First-principles data

When a 2D slab of trigonal CdCa2I6 (space group P-31m) (4 layers) is calculated with DFT-LDA (remark: doubtful), the average electron effective mass is 0.54 mₑ.
We ran HSE06 hybrid DFT on the (100) surface of CaAuAl (space group P4/nmm) (6.4 Å film) (remark: doubtful: it includes the strain energy of another functional's geometry) and found that its surface formation energy is 1.00 J m⁻².
We ran GGA-PBEsol on Sn substituting for Tl (SnTl) (site 1 of 2) in cubic TlFrCl3 (space group Fm-3m) (1 in 8) and found that its calculated max. energy gap near EF is 0.881 eV and its calculated ε(lowest unoccupied) − ε(highest occupied) is 0.000 eV.
When Si substituting for Al (SiAl) (next to 9 Al and 3 Co) in rhombohedral Al2Cu2Co (space group R3m) (1 in 14) is calculated with PBEsol+DMFT, the largest paramagnetic-state d-shell local moment at long times is 0.478 μ_B and the largest equal-time local magnetic moment of any d shell is 1.503 μ_B.
When Sc3S4 (space group Cmmm) is calculated with GGA-PBEsol, the electronic density of states near the Fermi level (within about 0.4 eV) is 0.267 states/eV per atom, the shear modulus (VRH average) is 54.90 GPa, the polycrystalline Young's modulus (Hill) is 133.7 GPa and the νH is 0.218.
When a neutral C vacancy (site 1 of 6) in TiTa4NbC6 (space group P3m1) (48-atom cell, from the pure elements) is calculated with GGA-PBEsol (remark: doubtful), the formation energy E_f is 0.72 eV.
When the (001) orthorhombic Ni2PdP surface (space group Cmcm) (13.0 Å film) is calculated with GGA-PBEsol, the electronic density of states near the Fermi level (within about 0.2 eV) is 0.567 states/eV per atom.
We ran r2SCAN meta-GGA on the (10-11) surface of Li2ZrF6 (space group P-31m) (12.6 Å film) and found that its surface formation energy is 0.46 J m⁻².
We ran DFT-LDA on the (100) surface of Cd3Hg2S3Se2 (space group C2) (9.4 Å film) and found that its E_vac − E_CBM is 4.92 eV.
When a (100) film of Ta4Co5 (about 12 Å thick ({110} on the underlying cubic axes)) is calculated with HSE06 hybrid DFT, the calculated E_gap is 0.00 eV.
When Ga6As5N (space group P31m) is calculated with PET-MAD-S 1.6 (machine-learned potential), the cell volume per atom is 20.4 Å³/atom.
We ran HSE06 hybrid DFT on orthorhombic Mo3WS4Te4 (space group Pmm2) and found that its calculated max. energy gap near EF is 1.121 eV and its calculated ε(lowest unoccupied) − ε(highest occupied) is 1.121 eV.
When monoclinic GaInS2 (space group Cm) is calculated with r2SCAN+D3(BJ) (remark: doubtful: it relaxed to a cell whose proportions differ from the given one's by over 8%), the formation energy from the elements is -0.73 eV/atom.
When Au substituting for In (AuIn) in rock-salt InAs (1 in 27) is calculated with optPBE-vdW (remark: doubtful), the electronic density of states near the Fermi level (within about 0.4 eV) is 0.473 states/eV per atom.
We ran r2SCAN meta-GGA on the (10-10) trigonal In2Pd4Ti3 surface (space group P-3m1) (7.7 Å film) and found that its vacuum work function is 4.23 eV.
When Ga substituting for Si in CaZrSi2O7 (space group C2) (1 in 6) is calculated with r2SCAN meta-GGA, the total spin magnetic moment of the cell is 1 μ_B and the maximum local spin moment is 0.679 μ_B.
We ran MACE-MPA-0 (machine-learned potential) on monoclinic Ga2Mn2Y2B (space group C2/m) and found that its shear modulus (VRH average) is 33.21 GPa, its polycrystalline Young's modulus (Hill) is 86.57 GPa, its νH is 0.303, its longitudinal acoustic velocity (polycrystalline average) is 4.489 km s⁻¹, its polycrystalline shear wave velocity is 2.385 km s⁻¹ and its Debye temperature ΘD from the average sound velocity is 303.9 K.
When the (010) monoclinic CuNiPdLa2 surface (space group P21/m) (4.1 Å film) is calculated with r2SCAN meta-GGA, the electronic density of states near the Fermi level (within about 0.2 eV) is 0.890 states/eV per atom.
We ran HSE06 hybrid DFT on Al substituting for Sn (AlSn) in rhombohedral SnPbO3 (space group R-3) (1 in 8) (remark: doubtful: it includes the strain energy of another functional's geometry) and found that its substitution energy is -0.91 eV.
When the (010) orthorhombic Rh5W surface (space group Amm2) (8.2 Å film) is calculated with GGA-PBEsol, the surface formation energy is 3.13 J m⁻².
We ran r2SCAN meta-GGA on Si substituting for In (site 1 of 2) in Sc12In3Sn (space group P4/mmm) (1 in 6) and found that its unit-cell edge length a is 4.498 Å, its c is 17.93 Å, its mean dopant–neighbour distance over the 12 closest atoms is 3.093 Å and its volume change per atom is -1.873 %.
We ran r2SCAN meta-GGA on the (001) tetragonal Zn2Fe surface (space group I41/amd) (16.3 Å film) and found that its vacuum work function is 4.37 eV.
When TiW2Al9 (space group Fmmm) is calculated with EAM (force field), the bulk modulus B is 98 GPa.
We ran r2SCAN meta-GGA on Cl substituting for F (ClF) (4-fold site) in tetragonal NbNaRb2OF5 (space group I4mm) (1 in 20) (remark: doubtful: the average over energy may be far from the value at the Fermi level itself, and can even change the other way) and found that its electronic density of states near the Fermi level (within about 0.4 eV) is 0.280 states/eV per atom.